crystal, space group, system, functional, remark, result
Pd7Ru, Fm-3m, -, DFT (PBEsol), -, a-axis length 7.719 angstrom
CrHfAs, P31m, -, HSE06 hybrid DFT, -, density of states N(E) averaged over approximately EF ± 0.4 eV 0.408 states/eV per atom
SnIn2S, I-42d, "(110) slab, 4.4 Å slab", DFT (PBEsol), -, electron affinity χ 3.7 eV
Cu2Sb-type AlMnGe, P4/nmm, "Zn(Ge) center, 1 in every 8 substituted", r2SCAN meta-GGA, -, density of states N(E) averaged over approximately EF ± 0.4 eV 0.345 states/eV per atom; spin polarization near the Fermi level 7.15 %; net μ_spin per cell 17.52 Bohr magnetons; largest local spin magnetic moment μ_spin 2.464 Bohr magnetons
Sr2MgRhO6, I4/m, "(100) surface, 5.5 Å film", DFT (PBEsol), not the ground state, net magnetization 0.3 μ_B/atom
ZnCa2O3, Immm, "(001) slab, 14.5 Å slab", HSE06 hybrid DFT, -, surface energy γ 1.4 J/m2
Ga5Sr, P6/mmm, "(11-20) slab, 6.8 Å slab", HSE06 hybrid DFT, -, density of states N(E) averaged over approximately EF ± 0.2 eV 0.235 states/eV per atom
MoWLa2C3, Cm, -, HSE06 hybrid DFT, -, calculated band gap Eg 0.0 eV
BaIr2RhGa4, R-3m, "Co substituting for Ir, 1 in 8", r2SCAN meta-GGA, -, density of states N(E) averaged over approximately EF ± 0.4 eV 0.433 states/eV per atom
FeSi, Pm-3m, "As(Fe) center, 1 in every 16 substituted", r2SCAN meta-GGA, -, a-axis length 2.759 angstrom; mean distance between the dopant and its 8 nearest neighbours 2.504 angstrom; relative change in volume per atom 3.515 %
Al3Ga4N3P4, Cm, -, r2SCAN+D4, -, calculated occupied-unoccupied gap 0.000 eV
AlIn2P2Sb, Cm, "Sn(Sb) center, 1 in every 5 substituted", r2SCAN meta-GGA, -, a-axis length 7.347 angstrom; b-axis lattice constant 12.62 angstrom; unit cell dimension c 4.198 angstrom; mean distance between the dopant and its 4 nearest neighbours 2.706 angstrom; relative change in volume per atom 0.056 %
PdCu5, Cmmm, "(100) surface, 3.7 Å film", HSE06 hybrid DFT, -, work function φ 4.7 eV
YCaTeSe, R3m, "(11-20) slab, 8.4 Å slab", WC, doubtful: it includes the strain energy of another functional's geometry, surface energy γ 0.8 J/m2
tetragonal SiS2, -, "Zn(Si) center, 1 in every 8 substituted", r2SCAN meta-GGA, -, a-axis length 5.413 angstrom; unit cell dimension c 9.079 angstrom; mean distance between the dopant and its 4 nearest neighbours 2.305 angstrom; relative change in volume per atom -0.860 %
AgAlSiTeSe3, P1, -, HSE06 hybrid DFT, -, formation energy -0.6 eV per atom